DFT results

Compound	Symmetry	System	measured	Functional	Remark	Formation energy [eV]
GeSi5N8	I-4	neutral Si vacancy (site 1 of 2), 28-atom cell, from the pure elements	-	PBE	-	9.7
Pt3SeS5	P3m1	neutral S on the Se site (SSe), 36-atom supercell, referenced to the pure elements	-	optB88-vdW	doubtful: it includes the strain energy of another functional's geometry	-0.4
InGaAlAs3	Imm2	neutral missing Ga atom (VGa), 30-atom supercell, referenced to the pure elements	-	PBEsol	-	3.4
ordered Sn0.4Si0.6	R3m	neutral missing Si atom (VSi) (site 6 of 6), Si-rich limit, 30-atom supercell	-	PBEsol	-	1.5
ordered Cs0.25K0.75Cl	Pm-3m	neutral K on the Cs site (KCs), 32-atom supercell, referenced to the pure elements	-	PBEsol	doubtful: it includes the strain energy of another functional's geometry	-0.1
RhAl2	P4/mmm	neutral missing Al atom (VAl), Al-rich limit, 24-atom supercell	-	LDA	doubtful: it includes the strain energy of another functional's geometry	2.0
ordered Sr0.5Ca0.5S0.5Te0.5	R3m	neutral S on the Te site (STe), 28-atom supercell, referenced to the pure elements	-	MACE-MPA-0+D3(BJ) (machine-learned potential)	-	-1.0
TaMoS2Se2	P3m1	neutral Se on the Mo site (SeMo), 24-atom supercell, referenced to the pure elements	-	vdW-DF-cx	doubtful: it includes the strain energy of another functional's geometry	5.0
Hf2Al3	Fdd2	neutral Al interstitial (Al_i), Hf-rich limit, 30-atom supercell	-	PBEsol	-	3.9
ordered Al0.4In0.4Ga0.2P	Pm	neutral missing P atom (VP) (site 8 of 10), 40-atom supercell, referenced to the pure elements	-	PBE	-	2.8
FeSiAs	F-43m	neutral As on the Si site (AsSi), 24-atom supercell, referenced to the pure elements	-	PET-OMat-S (machine-learned potential)	-	0.4
CrB-type zirconium monosilicide	-	neutral Zr on the Si site (ZrSi), Zr-rich limit, 28-atom supercell	-	PET-MAD-S 1.6 (machine-learned potential)	-	1.8
rhombohedral Sb	R-3m	neutral Sb vacancy, 32-atom cell, from the pure elements	Sb (rhombohedral, R-3m): vacancy formation energy 1.4 eV	PBEsol	-	1.5
rubidium auride	Pm-3m	neutral missing Au atom (VAu), Rb-rich limit, 32-atom supercell	-	PBE+D4	doubtful: it includes the strain energy of another functional's geometry	0.0
Nb2GaC MAX phase	P63/mmc	neutral Ga interstitial, 32-atom cell, from the pure elements	-	r²SCAN	doubtful	1.2
gamma-CuI	F-43m	neutral I vacancy, 32-atom cell, Cu-rich	-	PET-MAD-S 1.6 (machine-learned potential)	-	2.0